Calculated properties

amorphous InGaZnO4 generated with a cooling rate of 270 K/ps, O atom (of a hydroxyl; neighbours In at 2.10 Å (which has 5 O), Zn at 2.14 Å (4 O), Zn at 2.23 Å (4 O); H at 0.975 Å; 0.97 Å from the defect) at interstitial H (charge +1; as a hydroxyl; nearest metals Zn at 2.3 Å, Zn at 2.6 Å, In at 2.7 Å, Ga at 2.7 Å and Zn at 2.7 Å), 1 eV broadening, energies calibrated against the measured ZnO peak
functional: LAK with a full core hole on r2SCAN geometries
remark: such values missed their lab check; a learned potential made the glass
onset of the O K-edge absorption (where the cross-section reaches 0.25 Mb): 533.15 eV
centroid of the O K-edge absorption (over 528 to 548 eV): 539.10 eV
peak energy of the O K-edge absorption (the only peak): 537.8 eV

amorphous In-Zn oxide (In:Zn = 1:1), O atom (neighbours Zn at 1.95 Å (which has 4 O), Zn at 2.00 Å (4 O), Zn at 2.02 Å (4 O), In at 2.13 Å (5 O)), defect-free, quenched sample 7, 1 eV broadening, energy scale calibrated to ZnO's measured peak
functional: r2SCAN with a full core hole
remark: such values missed their lab check; a learned potential made the glass
onset of the O K-edge absorption (where the cross-section reaches 0.25 Mb): 532.03 eV
centroid of the O K-edge absorption (over 528 to 548 eV): 538.67 eV
peak energy of the O K-edge absorption (1st of 2 peaks): 534.1 eV
peak energy of the O K-edge absorption (2nd of 2 peaks): 544.2 eV

amorphous InGaO_x (In/Ga = 1/5), O atom (neighbours Ga at 1.86 Å (which has 4 O), Ga at 1.87 Å (5 O), Ga at 2.09 Å (5 O)), quenched, defect-free, sample ID 3, 1 eV broadening applied, energy calibrant: measured ZnO peak
functional: r2SCAN with a full core hole
remark: such values missed their lab check; a learned potential made the glass
onset of the O K-edge absorption (where the cross-section reaches 0.25 Mb): 532.65 eV
centroid of the O K-edge absorption (over 528 to 548 eV): 538.78 eV
peak energy of the O K-edge absorption (1st of 2 peaks): 534.4 eV
peak energy of the O K-edge absorption (2nd of 2 peaks): 539.7 eV

amorphous InZnO_x (In/Zn = 2/1), O atom (neighbours In at 2.04 Å (which has 5 O), In at 2.09 Å (6 O), In at 2.12 Å (5 O)), defect-free, quenched sample 3, rearranged to a lower-energy structure, broadened by 1 eV, energy axis aligned to the experimental ZnO peak
functional: r2SCAN with half a core hole
remark: such values missed their lab check; a learned potential made the glass
onset of the O K-edge absorption (where the cross-section reaches 0.25 Mb): 531.11 eV
centroid of the O K-edge absorption (over 528 to 548 eV): 538.45 eV
peak energy of the O K-edge absorption (1st of 3 peaks): 534.1 eV
peak energy of the O K-edge absorption (2nd of 3 peaks): 538.9 eV
peak energy of the O K-edge absorption (3rd of 3 peaks): 541.5 eV

amorphous Ga-Zn oxide (Ga:Zn = 2:1), O atom (neighbours Ga at 1.83 Å (which has 4 O), Ga at 1.89 Å (5 O), Zn at 1.94 Å (4 O)), defect-free, quenched sample 6, 1 eV broadening, energy scale calibrated to ZnO's measured peak
functional: r2SCAN with half a core hole
remark: such values missed their lab check; a learned potential made the glass
onset of the O K-edge absorption (where the cross-section reaches 0.25 Mb): 532.89 eV
centroid of the O K-edge absorption (over 528 to 548 eV): 539.21 eV
peak energy of the O K-edge absorption (1st of 4 peaks): 534.9 eV
peak energy of the O K-edge absorption (2nd of 4 peaks): 536.4 eV
peak energy of the O K-edge absorption (3rd of 4 peaks): 538.4 eV
peak energy of the O K-edge absorption (4th of 4 peaks): 544.4 eV

amorphous InGaO_x (In/Ga = 2/1), mean spectrum of 8 random O atoms, quenched, defect-free, sample ID 7, 1 eV broadening applied, energy calibrant: measured ZnO peak
functional: r2SCAN with a full core hole
remark: such values missed their lab check; a learned potential made the glass
onset of the O K-edge absorption (where the cross-section reaches 0.25 Mb): 531.82 eV
centroid of the O K-edge absorption (over 528 to 548 eV): 538.42 eV
peak energy of the O K-edge absorption (1st of 2 peaks): 533.8 eV
peak energy of the O K-edge absorption (2nd of 2 peaks): 538.5 eV

amorphous GaZnO_x (Ga/Zn = 5/1), O atom (neighbours Ga at 1.81 Å (which has 4 O), Ga at 1.82 Å (4 O), Zn at 2.09 Å (4 O)), quenched, defect-free, sample ID 8, 1 eV broadening applied, energy calibrant: measured ZnO peak
functional: r2SCAN with half a core hole
remark: such values missed their lab check; a learned potential made the glass
onset of the O K-edge absorption (where the cross-section reaches 0.25 Mb): 532.75 eV
centroid of the O K-edge absorption (over 528 to 548 eV): 539.34 eV
peak energy of the O K-edge absorption (1st of 3 peaks): 535.2 eV
peak energy of the O K-edge absorption (2nd of 3 peaks): 537.9 eV
peak energy of the O K-edge absorption (3rd of 3 peaks): 541.5 eV

amorphous Ga2O3 (a-Ga2O3), O atom (neighbours Ga at 1.85 Å (which has 4 O), Ga at 1.87 Å (4 O), Ga at 1.93 Å (4 O)), quenched, defect-free, sample ID 6, 1 eV broadening applied, energy calibrant: measured ZnO peak
functional: r2SCAN with a full core hole
remark: such values missed their lab check; a learned potential made the glass
onset of the O K-edge absorption (where the cross-section reaches 0.25 Mb): 533.15 eV
centroid of the O K-edge absorption (over 528 to 548 eV): 538.77 eV
peak energy of the O K-edge absorption (1st of 3 peaks): 534.6 eV
peak energy of the O K-edge absorption (2nd of 3 peaks): 537.2 eV
peak energy of the O K-edge absorption (3rd of 3 peaks): 543.1 eV

amorphous GaZnO_x (Ga/Zn = 1/5), O atom (of a hydroxyl; neighbours Zn at 1.92 Å (which has 4 O), Zn at 2.08 Å (5 O), Zn at 2.09 Å (4 O); H at 1.003 Å; 1.0 Å from the defect) at interstitial H (charge +1; as a hydroxyl; nearest metals Zn at 2.5 Å, Zn at 2.6 Å, Zn at 2.6 Å, Zn at 2.7 Å and Zn at 2.7 Å), 1 eV broadening, energies calibrated against the measured ZnO peak
functional: r2SCAN with a full core hole
remark: such values missed their lab check; a learned potential made the glass; includes a lasting rearrangement of the glass
onset of the O K-edge absorption (where the cross-section reaches 0.25 Mb): 533.47 eV
centroid of the O K-edge absorption (over 528 to 548 eV): 539.90 eV
peak energy of the O K-edge absorption (1st of 4 peaks): 535.7 eV
peak energy of the O K-edge absorption (2nd of 4 peaks): 539.4 eV
peak energy of the O K-edge absorption (3rd of 4 peaks): 542.8 eV
peak energy of the O K-edge absorption (4th of 4 peaks): 545.9 eV

amorphous InGaZnO_x (In/Ga/Zn molar ratio 1/1/4), O atom (neighbours Zn at 1.95 Å (which has 4 O), Zn at 1.98 Å (4 O), Zn at 1.98 Å (4 O), Zn at 1.99 Å (4 O)), defect-free, quenched sample 2, rearranged to a lower-energy structure, broadened by 1 eV, energy axis aligned to the experimental ZnO peak
functional: LAK with a full core hole on r2SCAN geometries
remark: such values missed their lab check; a learned potential made the glass
onset of the O K-edge absorption (where the cross-section reaches 0.25 Mb): 532.16 eV
centroid of the O K-edge absorption (over 528 to 548 eV): 538.59 eV
peak energy of the O K-edge absorption (1st of 4 peaks): 535.1 eV
peak energy of the O K-edge absorption (2nd of 4 peaks): 537.1 eV
peak energy of the O K-edge absorption (3rd of 4 peaks): 542.9 eV
peak energy of the O K-edge absorption (4th of 4 peaks): 545.1 eV

amorphous InZnO_x (In/Zn = 1/3), O atom (neighbours Zn at 1.95 Å (which has 4 O), In at 2.09 Å (5 O), In at 2.16 Å (6 O), In at 2.32 Å (6 O)), quenched, defect-free, sample ID 7, 1 eV broadening applied, energy calibrant: measured ZnO peak
functional: r2SCAN with half a core hole
remark: such values missed their lab check; a learned potential made the glass
onset of the O K-edge absorption (where the cross-section reaches 0.25 Mb): 531.28 eV
centroid of the O K-edge absorption (over 528 to 548 eV): 538.67 eV
peak energy of the O K-edge absorption (1st of 3 peaks): 534.0 eV
peak energy of the O K-edge absorption (2nd of 3 peaks): 536.9 eV
peak energy of the O K-edge absorption (3rd of 3 peaks): 539.8 eV

amorphous InGaZnO_x (In/Ga/Zn molar ratio 1/4/1), O atom (neighbours Ga at 1.91 Å (which has 5 O), In at 2.06 Å (5 O), In at 2.16 Å (6 O)), quenched, defect-free, sample ID 3, 1 eV broadening applied, energy calibrant: measured ZnO peak
functional: LAK with a full core hole on r2SCAN geometries
remark: such values missed their lab check; a learned potential made the glass
onset of the O K-edge absorption (where the cross-section reaches 0.25 Mb): 531.62 eV
centroid of the O K-edge absorption (over 528 to 548 eV): 538.45 eV
peak energy of the O K-edge absorption (1st of 2 peaks): 533.4 eV
peak energy of the O K-edge absorption (2nd of 2 peaks): 538.8 eV